Within DFT (PBEsol), the (112̄0) Zr₂Ni₃Sn₂ surface [R3m] (t_film = 10.9 Å) is found to have a work function of 4.15 eV. the (010) CdGa₄Bi₄S surface [R3m] (t_film = 6.6 Å) was studied in HSE06 hybrid DFT, where its calculated minimum vertical band gap equals 0.970 eV. the (112̄0) YPdAs surface [P6₃mc] (t_film = 8.6 Å) was studied in r2SCAN meta-GGA, where its average distance from each atom to its closest neighbor equals 2.598 Å, its height difference between the highest and lowest nuclei in the film equals 6.722 Å and its smallest interatomic separation equals 2.422 Å. Fe_{V}× in V₃FeGaSe₈ [R3m] (vs. pure elements, 26 atoms/cell) was studied in DFT (PBEsol), where its defect formation energy equals 1.21 eV. A neutral Sr vacancy in Sr2LaSbO6 [P21/c] (40-atom cell, from the pure elements) was studied in HSE06 hybrid DFT (remark: doubtful: it includes the strain energy of another functional's geometry), where its defect formation energy equals 9.72 eV. Within r2SCAN meta-GGA, the (110) MgIrAgIn surface [F4̄3m] (t_film = 6.8 Å) is found to have an average distance from each atom to its closest neighbor of 2.737 Å, a height difference between the highest and lowest nuclei in the film of 4.801 Å and a smallest interatomic separation of 2.639 Å. Si substituting for C (next to 6 Nb) in Nb3WAl2C2 [P3m1] (1 in 8) was studied in HSE06 hybrid DFT, where its density of states within about 0.4 eV of the Fermi energy equals 0.301 states/eV per atom. The (010) surface of CaH2PbO2Br2 [Cm] (7.8 Å film) was studied in r2SCAN meta-GGA, where its calculated E_gap equals 3.92 eV.